Simulation summary

When monoclinic FeNi5 [P2/m] is calculated with MEAM (force field), the mean atomic volume is 11.1 Å3/atom.

We ran r2SCAN on Ga replacing Zn (8-fold site) in orthorhombic Ag4AlCa2Zn3 [C222] (on 1 of 9 sublattice sites) and found that its substitution energy E_sub is -0.27 eV.

We ran HSE06 on Si replacing Ge in gamma-magnesium orthogermanate (on 1 of 8 sublattice sites) (remark: doubtful: it includes the strain energy of another functional's geometry) and found that its substitution energy E_sub is -3.10 eV.

We ran r2SCAN on a neutral missing Cs atom in monoclinic BaCs2Sn2Te4 [C2/m] (relative to the pure elements, supercell of 27 atoms) and found that its ΔE_f is 2.73 eV.

We ran HSE06 on the (10-10) surface of LuIrSn [P-62m] (19.3 Å film) (remark: doubtful) and found that its N(E) within ~0.2 eV of E_F is 0.510 states/eV per atom.

When AcOH [F-43m] is calculated with TM, the heat of formation is -2.24 eV per atom.

We ran PBEsol on Pb substituting for In in MnPd6In [P4/mmm] (1 in 4) and found that its substitution energy E_sub is 0.70 eV.

We ran r2SCAN on monoclinic Br2CsFSn (010) [P2_1/m] (film 8.7 angstroms in thickness) (remark: doubtful: the cells may differ in a second way, such as a distortion that only some of them made, so their differences needn't come from the stated change) and found that its electron affinity (EA) is 2.32 eV.

We ran HSE06 on Ta replacing Nb in tetragonal NbRu3Si2 [P4/mmm] (on 1 of 4 sublattice sites) and found that its substitution energy E_sub is -0.16 eV.

When the (001) surface of TiGe [Cmcm] (12.8 Å film) is calculated with HSE06 (remark: doubtful: it includes the strain energy of another functional's geometry), the surface energy γ is 1.52 J m-2.

We ran PET-MAD-S 1.6 (machine-learned potential) on orthorhombic CaCuO2 [Cmmm] and found that its mean atomic volume is 12.0 Å3/atom.

We ran EAM (force field) on tetragonal AlCoCu5 (100) [I4mm] (film 3.9 angstroms in thickness) and found that its surface energy γ is 1.78 J m-2.